Task: estimate the rev-vdW-DF2 result for an ultrathin sheet of MnS2 (R-3m) (1 layer).
Answer: cleavage energy 0.35 J/m^2

Q: What does DFT (r2SCAN) give for a neutral Pt-on-Fe antisite in TaFePt2 (P4/mmm) (32-atom cell)?
A: The near-Fermi-level density of states (DOS, window half-width ≈ 0.4 eV) is 0.656 states/eV per atom, the spin polarization ratio near the Fermi energy is 3.46 %, the total magnetic moment per cell is 9.054 μ_B and the largest single-site spin moment (m_max) is 2.286 μ_B.